At the DFT-r2SCAN level, monoclinic Zr$_{2}$PtCu in P2$_{1}$/m shows a principal component of the electric field gradient at the copper site of 5.07 ×10²¹ V/m², a η$_{Q}$(Cu) of 0.28, an unsigned quadrupole coupling constant (QCC) of Cu of 27.0 MHz and a highest pure quadrupole resonance frequency of copper of 13.6 MHz. At the DFT-r2SCAN level, 6H-perovskite Ba$_{3}$InIr$_{2}$O$_{9}$ shows a principal component of the electric field gradient at the indium site of 0.98 ×10²¹ V/m², a η$_{Q}$(In) of 0.00, an unsigned quadrupole coupling constant (QCC) of In of 18.2 MHz and a highest pure quadrupole resonance frequency of indium of 3.03 MHz. At the DFT-r2SCAN level, orthorhombic Mg$_{2}$CoIrGe$_{2}$ in Ibam shows a principal component of the electric field gradient at the magnesium site of -1.36 ×10²¹ V/m², a η$_{Q}$(Mg) of 0.01, an unsigned quadrupole coupling constant (QCC) of Mg of 6.56 MHz, a highest pure quadrupole resonance frequency of magnesium of 1.97 MHz, a principal component of the electric field gradient at the cobalt site of -2.23 ×10²¹ V/m² and a η$_{Q}$(Co) of 0.65. At the r2SCAN+rVV10 level, tetragonal ordered KNaSe$_{0.5}$S$_{0.5}$ in P4mm shows a principal component of the electric field gradient at the sodium site of 0.20 ×10²¹ V/m², a η$_{Q}$(Na) of 0.67, an unsigned quadrupole coupling constant (QCC) of Na of 0.511 MHz, a highest pure quadrupole resonance frequency of sodium of 0.274 MHz, a principal component of the electric field gradient at the selenium site of 2.91 ×10²¹ V/m² and a η$_{Q}$(Se) of 0.00. At the r2SCAN+U level, Ba2YWO6 in C2/m shows a principal component of the electric field gradient at the barium site of 2.59 ×10²¹ V/m², a η$_{Q}$(Ba) of 0.80, an unsigned quadrupole coupling constant (QCC) of Ba of 14.8 MHz, a highest pure quadrupole resonance frequency of barium of 8.13 MHz, a principal component of the electric field gradient at the yttrium site of 2.84 ×10²¹ V/m² and a η$_{Q}$(Y) of 0.05. At the r2SCAN+rVV10 level, CaAgSbTe3 in P21/m shows a principal component of the electric field gradient at the silver site of 3.01 ×10²¹ V/m², a η$_{Q}$(Ag) of 0.02, a principal component of the electric field gradient at the calcium site of 1.19 ×10²¹ V/m², a η$_{Q}$(Ca) of 0.20, an unsigned quadrupole coupling constant (QCC) of Ca of 1.18 MHz and a highest pure quadrupole resonance frequency of calcium of 0.251 MHz. According to r2SCAN+rVV10, monoclinic Cs$_{2}$TlAcBr$_{6}$ in P2$_{1}$/c has a principal component of the electric field gradient at the cesium site of -2.46 ×10²¹ V/m², a η$_{Q}$(Cs) of 0.45, an unsigned quadrupole coupling constant (QCC) of Cs of 0.204 MHz, a highest pure quadrupole resonance frequency of cesium of 0.043 MHz, a principal component of the electric field gradient at the thallium site of 4.08 ×10²¹ V/m² and a η$_{Q}$(Tl) of 0.16. According to DFT-r2SCAN, cubic Sc$_{12}$Pt$_{6}$Bi in Im$\bar{3}$ has a principal component of the electric field gradient at the scandium site of -1.63 ×10²¹ V/m², a η$_{Q}$(Sc) of 0.03, an unsigned quadrupole coupling constant (QCC) of Sc of 8.69 MHz, a highest pure quadrupole resonance frequency of scandium of 1.86 MHz and a principal component of the electric field gradient at the bismuth site of 0.00 ×10²¹ V/m². At the DFT-r2SCAN level, trigonal Au$_{10}$Zn$_{6}$Ga in P$\bar{3}$1m shows a principal component of the electric field gradient at the zinc site of 3.62 ×10²¹ V/m², a η$_{Q}$(Zn) of 0.28, an unsigned quadrupole coupling constant (QCC) of Zn of 10.7 MHz, a highest pure quadrupole resonance frequency of zinc of 3.16 MHz, a principal component of the electric field gradient at the gallium site of -1.86 ×10²¹ V/m² and a η$_{Q}$(Ga) of 0.00. According to r2SCAN+U, tetragonal Ni(VO)$_{2}$(PO$_{4}$)$_{2}$·4H$_{2}$O in I4/m has a principal component of the electric field gradient at the nickel site of 6.01 ×10²¹ V/m², a η$_{Q}$(Ni) of 0.00, an unsigned quadrupole coupling constant (QCC) of Ni of 23.5 MHz, a highest pure quadrupole resonance frequency of nickel of 11.8 MHz, a principal component of the electric field gradient at the vanadium site of 10.8 ×10²¹ V/m² and a η$_{Q}$(V) of 0.00. According to r2SCAN+rVV10, tetragonal CsScCl$_{2}$F$_{2}$ in P4/mmm has a principal component of the electric field gradient at the fluorine site of 6.13 ×10²¹ V/m² and a η$_{Q}$(F) of 0.02. According to DFT-r2SCAN, V3W3Sn2 in R32 has a principal component of the electric field gradient at the tin site of 1.37 ×10²¹ V/m² and a η$_{Q}$(Sn) of 0.00. At the DFT-r2SCAN level, trigonal Y$_{3}$As$_{2}$P in P$\bar{3}$m1 shows a principal component of the electric field gradient at the arsenic site of 0.23 ×10²¹ V/m², a η$_{Q}$(As) of 0.00, an unsigned quadrupole coupling constant (QCC) of As of 1.77 MHz, a highest pure quadrupole resonance frequency of arsenic of 0.883 MHz, a principal component of the electric field gradient at the phosphorus site of -0.25 ×10²¹ V/m² and a η$_{Q}$(P) of 0.00. At the DFT-r2SCAN level, tetragonal Y$_{5}$Zn$_{2}$Ga in I4/mcm shows a principal component of the electric field gradient at the zinc site of -4.31 ×10²¹ V/m², a η$_{Q}$(Zn) of 0.51, an unsigned quadrupole coupling constant (QCC) of Zn of 12.7 MHz, a highest pure quadrupole resonance frequency of zinc of 3.65 MHz, a principal component of the electric field gradient at the gallium site of 3.77 ×10²¹ V/m² and a η$_{Q}$(Ga) of 0.00. According to DFT-r2SCAN, hexagonal CaPd$_{2}$Zn$_{9}$ in P6/mmm has a principal component of the electric field gradient at the calcium site of 2.43 ×10²¹ V/m², a η$_{Q}$(Ca) of 0.00, an unsigned quadrupole coupling constant (QCC) of Ca of 2.40 MHz, a highest pure quadrupole resonance frequency of calcium of 0.514 MHz, a principal component of the electric field gradient at the palladium site of 2.12 ×10²¹ V/m² and a η$_{Q}$(Pd) of 0.00. According to DFT-r2SCAN, Ti4Cu3Ga2 in C2/m has a principal component of the electric field gradient at the gallium site of -4.92 ×10²¹ V/m², a η$_{Q}$(Ga) of 0.53, an unsigned quadrupole coupling constant (QCC) of Ga of 20.4 MHz and a highest pure quadrupole resonance frequency of gallium of 10.7 MHz. At the DFT-r2SCAN level, tetragonal VCoRhZn in P4mm shows a principal component of the electric field gradient at the vanadium site of 1.93 ×10²¹ V/m², a η$_{Q}$(V) of 0.20, an unsigned quadrupole coupling constant (QCC) of V of 2.43 MHz, a highest pure quadrupole resonance frequency of vanadium of 0.518 MHz, a principal component of the electric field gradient at the cobalt site of 0.37 ×10²¹ V/m² and a η$_{Q}$(Co) of 0.21. At the DFT-r2SCAN level, tetragonal LaY$_{3}$Al$_{4}$ in P4/mmm shows a principal component of the electric field gradient at the lanthanum site of -1.60 ×10²¹ V/m², a η$_{Q}$(La) of 0.00, an unsigned quadrupole coupling constant (QCC) of La of 7.95 MHz, a highest pure quadrupole resonance frequency of lanthanum of 1.70 MHz, a principal component of the electric field gradient at the aluminum site of 0.12 ×10²¹ V/m² and a η$_{Q}$(Al) of 0.55. According to r2SCAN+rVV10, K₃La₂DyTe₆ in C2/m, no. 12 has a principal component of the electric field gradient at the lanthanum site of 1.83 ×10²¹ V/m², a η$_{Q}$(La) of 0.01, an unsigned quadrupole coupling constant (QCC) of La of 9.12 MHz and a highest pure quadrupole resonance frequency of lanthanum of 1.95 MHz. According to DFT-r2SCAN, monoclinic Na$_{2}$AuNpO$_{6}$ in C2/m has a principal component of the electric field gradient at the sodium site of -1.33 ×10²¹ V/m², a η$_{Q}$(Na) of 0.58, an unsigned quadrupole coupling constant (QCC) of Na of 3.34 MHz and a highest pure quadrupole resonance frequency of sodium of 1.76 MHz. According to DFT-r2SCAN, monoclinic CdGe(PO$_{4}$)$_{2}$ in C2/m has a principal component of the electric field gradient at the cadmium site of -14.3 ×10²¹ V/m², a η$_{Q}$(Cd) of 0.70, a principal component of the electric field gradient at the germanium site of -5.20 ×10²¹ V/m², a η$_{Q}$(Ge) of 0.36, an unsigned quadrupole coupling constant (QCC) of Ge of 24.7 MHz and a highest pure quadrupole resonance frequency of germanium of 4.07 MHz. At the DFT-r2SCAN level, TlSr2CaCu2O7 in P4/mmm shows a principal component of the electric field gradient at the calcium site of -2.33 ×10²¹ V/m², a η$_{Q}$(Ca) of 0.00, an unsigned quadrupole coupling constant (QCC) of Ca of 2.29 MHz, a highest pure quadrupole resonance frequency of calcium of 0.492 MHz, a principal component of the electric field gradient at the copper site of -9.33 ×10²¹ V/m² and a η$_{Q}$(Cu) of 0.00. According to DFT-r2SCAN, tetragonal ordered BaPt$_{2}$Ga$_{1.5}$Al$_{0.5}$ in P$\bar{4}$m2 has a principal component of the electric field gradient at the barium site of -1.20 ×10²¹ V/m², a η$_{Q}$(Ba) of 0.04, an unsigned quadrupole coupling constant (QCC) of Ba of 6.86 MHz, a highest pure quadrupole resonance frequency of barium of 3.43 MHz, a principal component of the electric field gradient at the aluminum site of -0.28 ×10²¹ V/m² and a η$_{Q}$(Al) of 0.00. At the r2SCAN+U level, trigonal Ba$_{3}$NiRu$_{2}$O$_{9}$ in P$\bar{3}$m1 shows a principal component of the electric field gradient at the nickel site of 0.047 ×10²¹ V/m², a η$_{Q}$(Ni) of 0.00, an unsigned quadrupole coupling constant (QCC) of Ni of 0.185 MHz, a highest pure quadrupole resonance frequency of nickel of 0.092 MHz, a principal component of the electric field gradient at the ruthenium site of -0.76 ×10²¹ V/m² and a η$_{Q}$(Ru) of 0.00.